First-principles data

[r2SCAN+D3(BJ)-ATM] Ca6Si2O (P21/c, no. 14), hafnium atom occupying a calcium lattice site (Hf_Ca) (site 1 of 3), 1 in 24: total spin moment m_s of the cell = 2 μB, maximum spin magnetic moment on a single atom = 0.276 μB
[HSE06] LiSbS (P21/m, no. 11), (010)-oriented surface, 15.2 Å film (remark: doubtful): work function = 4.26 eV
[HSEsol] BaInAuGe2 (I4mm, no. 107), neutral germanium vacancy defect (Vac_Ge), 25-atom cell: density of electronic states g(E) within roughly 0.4 eV on either side of the Fermi level = 0.356 states/eV per atom
[MACE-MPA-0 (machine-learned potential)] GdAg2 (I4/mmm, no. 139), (001)-oriented surface, 13.9 Å film: surface energy = 0.91 J/m2